Computed values

## HfSiC2 in P3m1
PET-OMat-S (machine-learned potential) results
energy of formation: -0.10 eV per atom

## chromium tantalate in Pmn21
r2SCAN results
remark: doubtful: it includes the strain energy of another functional's geometry
energy of formation: -2.65 eV per atom

## Li2CuIn in Fm-3m
r2SCAN results
energy of formation: -0.14 eV per atom

## SiSn in P-3m1
revTPSS results
remark: doubtful: it includes the strain energy of another functional's geometry
energy of formation: 0.24 eV per atom

## AuCuNiSn in F-43m
LDA results
remark: doubtful: it includes the strain energy of another functional's geometry
energy of formation: 0.08 eV per atom

## Zn4SSe2Te in C2/m
PET-OMAD-S (machine-learned potential) results
energy of formation: -0.38 eV per atom

## La3In4Cl in I4/mcm
PET-OMat-S (machine-learned potential) results
energy of formation: -0.90 eV per atom

## SnBi in Pm-3m
PET-OMat-S (machine-learned potential) results
energy of formation: 0.14 eV per atom

## TiNb in P3m1
PET-OMat-S (machine-learned potential) results
energy of formation: 0.15 eV per atom

## InGa3N4 in Pm
PET-MAD-S 1.6 (machine-learned potential) results
energy of formation: -0.49 eV per atom

## MgZnSe2 in P63mc
PBE results
energy of formation: -0.97 eV per atom

## LiAgO in I4/mmm
r²SCAN+D3(BJ)-ATM results
energy of formation: -1.14 eV per atom

## PtTe in R-3m
LDA results
remark: doubtful: it includes the strain energy of another functional's geometry
energy of formation: -0.35 eV per atom

## TaMoP2Cl2 in P-6m2
LDA results
energy of formation: -0.60 eV per atom

## tantalum(V) oxide in I4/mmm
PBE results
remark: doubtful: it includes the strain energy of another functional's geometry
energy of formation: -2.68 eV per atom
expt.: Ta2O5 (β): formation enthalpy = -489 kcal/mol (powder, 298.15 K, combustion bomb calorimetry)

## Pt4S2Se3Te3 in P3m1
r²SCAN+rVV10 results
remark: doubtful: it includes the strain energy of another functional's geometry
energy of formation: -0.40 eV per atom

## Pb8S2Se3Te3 in Pmm2
PBEsol results
remark: doubtful: it includes the strain energy of another functional's geometry
energy of formation: -0.41 eV per atom

## ilmenite-type zinc metasilicate in R-3
PBEsol results
energy of formation: -2.28 eV per atom
expt.: ZnSiO3 (phase not stated): formation enthalpy = -294.6 kcal/mol (298 K)

## InB3N4 in Imm2
PBE+D3(BJ) results
energy of formation: -0.07 eV per atom

## SnGe4Si in P3m1
PBEsol results
energy of formation: 0.06 eV per atom

## Cu2CdPbO4 in P4mm
rev-vdW-DF2 results
energy of formation: -0.71 eV per atom

## SrAl2TiO6 in P4/mmm
LDA results
remark: doubtful: it includes the strain energy of another functional's geometry
energy of formation: -3.07 eV per atom

## Pb3HfTi2O9 in Cmmm
r2SCAN results
energy of formation: -2.65 eV per atom

## Ga4HfGeSi2O14 in Cm
PBEsol results
energy of formation: -2.34 eV per atom

## Ta3NbO10 in Pm
PBE results
remark: doubtful: it includes the strain energy of another functional's geometry
energy of formation: -2.79 eV per atom

## BaSrHf2O6 in P4/mmm
PBE results
energy of formation: -3.39 eV per atom

## TaNbC2 in P4/mmm
MACE-MPA-0 (machine-learned potential) results
energy of formation: -0.59 eV per atom

## WV3Se6Te2 in P3m1
PBE results
remark: doubtful: it includes the strain energy of another functional's geometry
energy of formation: -0.55 eV per atom

## CaLa2Se4 in I-42d
PET-MAD-S 1.6 (machine-learned potential) results
energy of formation: -2.33 eV per atom

## PbMgSe2 in P3m1
rVV10 results
energy of formation: -0.76 eV per atom

## Nb3VCN3 in Pmm2
PBE results
energy of formation: -0.89 eV per atom

## CuGa5S8 in P-42m
PET-OMat-S+D3(BJ) (machine-learned potential) results
energy of formation: -0.74 eV per atom